Simulation summary

Crystal  Symmetry  Method  Remark  Energy of mixing from Ba4AsBr5 and Ba4AsCl5 in the Immm structure [meV/atom]
Ba4AsBrCl4  Cm  LAK  doubtful: it includes the strain energy of another functional's geometry  3.561